When Ca3Ga2O6 (I4/mmm) (+2% uniaxial strain along [100], other dimensions held) is calculated with SCAN, the calculated min. direct gap is 2.841 eV. When Nb2SiSTe (No. 156) is calculated with HSE06+D3(BJ), the calculated band gap is 0.00 eV. When C16H6F4N2O2 (No. 14) (at 6 GPa) is calculated with DFT (LDA) (remark: doubtful), the mh* (harmonic average over directions) is 2.375 mₑ. We ran DFT-PBEsol on MgAs4O8 (No. 2) (remark: doubtful: it relaxed to a cell whose proportions differ from the given one's by over 8%) and found that its calculated min. direct gap is 1.623 eV. When Co5Ga3 (Cmmm) is calculated with DFT (LDA), the D(E) averaged from about 0.2 eV below to about 0.2 eV above EF is 1.221 states/eV per atom, the electron spin polarization in an energy window around EF is -51.17 % and the maximum site-projected spin moment is 1.402 μB. When C4H12Br6O4Ta2 (No. 2) (at 0.5 GPa) is calculated with DFT (LDA) (remark: doubtful), the mh* (harmonic average over directions) is 4.667 mₑ. When Pb2CaB6O12 (R-3) (-2.25% biaxial strain in the (0001) plane) is calculated with r2SCAN+rVV10, the a is 6.896 angstrom, the lattice parameter c is 17.29 angstrom, the mass per unit volume is 4.977 g/cm^3, the avg. NN distance rNN is 1.507 angstrom, the smallest first-neighbour distance of boron is 1.326 angstrom and the longest B–X distance (X = first-shell neighbor) is 1.396 angstrom. We ran EAM (force field) on TaPt6Pb (No. 38) (-1% biaxial strain in the (100) plane) (remark: doubtful: it relaxed to a cell whose proportions differ from the given one's by over 8%) and found that its atomic volume is 17.8 Å3/atom. We ran DFT-PBEsol on Nd2AlNO3 (No. 107) and found that its ΔHf is -2.85 eV per atom. When Ta2Au (No. 12) (on the lattice of V2Au) is calculated with vdW-DF-cx, the D(E) averaged from about 0.2 eV below to about 0.2 eV above EF is 0.733 states/eV per atom. We ran DFT-PBEsol on HgMn3Se3Te (No. 156) (no spin) and found that its energy relative to the FM-initialized state is 756.5 meV per Mn atom. We ran B1WC on SnGeSSe3 (No. 11) and found that its calculated band gap is 1.00 eV. When Na2InGaS4 (No. 38) is calculated with sX-LDA, the calculated min. direct gap is 2.064 eV. We ran r2SCAN+D3(BJ) on SOI2 (No. 11) and found that its calculated min. direct gap is 1.437 eV. We ran DFT-PBEsol on Cd7HgS7Se (No. 160) and found that its ΔHf is -0.56 eV per atom. We ran DFT-HSE06 on HfTaZr2Ge2 (No. 99) and found that its bulk modulus K is 141 GPa. When SrCaF4 (No. 123) is calculated with PET-OMAD-S (machine-learned potential), the atomic volume is 14.6 Å3/atom. We ran DFT-HSE06 on Pb7SiC4 (P3m1) and found that its D(E) averaged from about 0.4 eV below to about 0.4 eV above EF is 0.254 states/eV per atom. When SbInO3 (Pnma) is calculated with DFT-r2SCAN, the a is 6.159 angstrom, the b lattice parameter is 8.001 angstrom, the lattice parameter c is 5.470 angstrom, the mass per unit volume is 7.013 g/cm^3 and the avg. NN distance rNN is 2.059 angstrom. When NpSn3 (Pm-3m) (+4.5% biaxial strain in the (001) plane) is calculated with PBEsol+SOC, the D(E) averaged from about 0.4 eV below to about 0.4 eV above EF is 1.511 states/eV per atom, the maximum site-projected spin moment is 3.299 μB and the highest atom-resolved orbital moment mL in absolute value is 2.939 μB. In the lab, unstrained NpSn3 (Pm-3m) shows an ordered moment of 0.28 μB (for Np). We ran r2SCAN+rVV10 on CaMgCo4 (No. 216) (+1.5% uniaxial strain along [001]) and found that its total magnetic moment per atom is 0.99 μB/atom. We ran PET-OMAD-S (machine-learned potential) on Mo6Al7 (No. 166) and found that its atomic volume is 14.6 Å3/atom. When Sr2AsCl (No. 166) is calculated with GLLB-SC, the mh* (harmonic average over directions) is 0.848 mₑ. When CdTiO3 (cadmium titanate) (No. 62) (+0.8% uniaxial strain along [001]) is calculated with DFT-HSE06, the onset energy of strong light absorption (abs. coeff. 10/μm) is 4.031 eV, the reflectivity R(λ = 589 nm) is 17.56 %, the RI at 589 nm is 2.443, the Im(ñ) at 589 nm is 0.000, the RI at 193 nm is 1.810 and the Im(ñ) at 193 nm is 1.109. We ran MN12-SX on Mg2AgGaSeO3 (No. 8) and found that its calculated min. direct gap is 2.498 eV. When Co4CuIn5 (No. 123) is calculated with DFT-r2SCAN, the total magnetic moment per atom is 0.34 μB/atom. When Ba3Ag3AuIn2 (No. 8) (+1% biaxial strain in the (100) plane) is calculated with DFT-r2SCAN, the longest Ag–X distance (X = first-shell neighbor) is 3.604 angstrom and the εzz (z normal to the (100) plane) is -0.959 %. When Pb2BeSTe2 (No. 139) is calculated with DFT-PBEsol, the electron effective mass is 0.25 mₑ. When Lu2PN2 (No. 139) is calculated with BEEF-vdW, the atomic volume is 16.2 Å3/atom. When SbNO (No. 24) is calculated with DFT-PBEsol, the G_VRH is 9.97 GPa, the Hill-averaged Young's modulus is 25.81 GPa, the Poisson's ratio (Voigt–Reuss–Hill average) is 0.294, the isotropic aggregate VP is 2.849 km s⁻¹ and the isotropic aggregate VS is 1.540 km s⁻¹. We ran DFT-r2SCAN on Ag2P2S7 (C2/m) and found that its D(E) averaged from about 0.4 eV below to about 0.4 eV above EF is 0.509 states/eV per atom. When Hf2Zr2NbN5 (No. 166) (on the lattice of Hf2Ti2NbN5) is calculated with optB86b-vdW (remark: doubtful), the D(E) averaged from about 0.2 eV below to about 0.2 eV above EF is 0.345 states/eV per atom.